At the r2SCAN+rVV10 level, CsAs2Te4 [P-1] shows a computed Kane energy at the minimum direct band gap of 0.57 eV.
According to r²SCAN, perovskite gadolinium scandium oxide has a computed Kane energy at the minimum direct band gap of 0.22 eV.
At the r²SCAN level, Ca2 Mo1 O6 Ta1 [P2_1/c] shows a computed Kane energy at the minimum direct band gap of 0.03 eV.
At the r2SCAN+U level, Cu1 O11 V4 [Cm] shows a computed Kane energy at the minimum direct band gap of 0.57 eV, a computed absorption onset relative to the band gap of 0.31 eV, a birefringence at 589 nm of 0.192 and a real part of the complex refractive index at 589 nm of 3.09.
According to r2SCAN+U, MgNi4O8 [R-3m] (gap: HSE06, wavelength: 496, thickness: 200) has a computed Kane energy at the minimum direct band gap of 0.00 eV.
According to r2SCAN+U, gadolinium tungstate (Gd2W3O12) [Pbcn] has a computed Kane energy at the minimum direct band gap of 0.23 eV, a computed absorption onset relative to the band gap of 0.05 eV, a birefringence at 589 nm of 0.007 and a real part of the complex refractive index at 589 nm of 1.80.
At the r²SCAN level, LiYMo2O8 [P-1] shows a computed Kane energy at the minimum direct band gap of 0.02 eV.
At the r²SCAN level, 2H-copper scandium oxide [P6_3/mmc] (gap: HSE06, wavelength: 589, thickness: 500) shows a computed Kane energy at the minimum direct band gap of 1.68 eV.